Pd3Au in Pmmn | r²SCAN | μ_Au: 0.04 μB
La₅Sc₄Ge₄ in I4/m, No. 87 | r²SCAN | μ_Sc: 0.27 μB | μ_Ge: -0.06 μB
La₃CoRh in P2₁/m, No. 11 | r²SCAN | μ_Co: 1.47 μB
hexagonal close-packed palladium | r²SCAN | μ_Pd: 0.44 μB
BaNbF₆ in R3̄m, No. 166 | r²SCAN | μ_Nb: 0.48 μB
Fr₂TlYbF₆ in Fm3̄m, No. 225 | r²SCAN | μ_Yb: 0.96 μB
CeCm₄N₅ in R3̄m, No. 166 | r²SCAN | μ_Ce: -0.40 μB
Pb₂MnPaS₅ in Cmc2₁, No. 36 | r²SCAN | μ_Pa: 0.86 μB
NiTa₄S₈ in P6₃/mmc, No. 194 | r²SCAN | μ_Ni: 1.23 μB
CrNi₁₂Ga₃ in P4/mmm, No. 123 | r²SCAN | μ_Cr: -2.28 μB
Cs2AgPuCl6 in Fm-3m | r2SCAN+U | μ_Pu: 4.70 μB
V₂MoRu₃ in P4/mmm, No. 123 | r²SCAN | μ_V: 0.32 μB
Ra2US4 in Pbam | r2SCAN+rVV10 | μ_U: 1.91 μB
V₂O₃(OH)₂ in C2/m, No. 12 | r2SCAN+U+rVV10 | μ_V: 0.79 μB
Na₃Cr₂US₆ in C2/m, No. 12 | r²SCAN | μ_Cr: 3.09 μB | μ_U: 2.17 μB
Ni8Ir2Ga in C2/m | r²SCAN | μ_Ir: 0.50 μB | μ_Ga: -0.03 μB